DFT results

[r2SCAN] tetragonal Lu2Fe2Ga11 (space group P4/mmm): ρ = 8.16 g/cm3, decomposition energy ΔEd (compound minus competing phases) = 109 meV per atom, cohesion energy = 3.51 eV/atom, N(EF) = 0.44 per eV per atom
[PBE] rhombohedral NaPrTe2 (space group R-3m): ρ = 5.06 g/cm3
[PBE] hexagonal Y2Fe3Ir (space group P6_3/mmc): ρ = 9.04 g/cm3, decomposition energy ΔEd (compound minus competing phases) = 54 meV per atom, cohesion energy = 5.38 eV/atom, N(EF) = 0.77 per eV per atom
[r2SCAN] hexagonal AgSb (space group P6_3/mmc): ρ = 8.03 g/cm3, decomposition energy ΔEd (compound minus competing phases) = 126 meV per atom, cohesion energy = 2.58 eV/atom, N(EF) = 0.44 per eV per atom
[r2SCAN] β-MgAgSb: ρ = 6.33 g/cm3, decomposition energy ΔEd (compound minus competing phases) = 46 meV per atom, cohesion energy = 2.62 eV/atom, N(EF) = 0.10 per eV per atom
[r2SCAN] AuPSe (space group R-3): ρ = 5.42 g/cm3, decomposition energy ΔEd (compound minus competing phases) = 78 meV per atom, cohesion energy = 3.18 eV/atom
[r2SCAN] monoclinic SrAl2O4 (space group Pc): ρ = 3.24 g/cm3, decomposition energy ΔEd (compound minus competing phases) = 116 meV per atom, cohesion energy = 6.11 eV/atom
[r2SCAN] rhombohedral Fe3NiSi4 (space group R3), without spin polarization: ρ = 6.55 g/cm3, cohesion energy = 4.96 eV/atom, N(EF) = 1.048 per eV per atom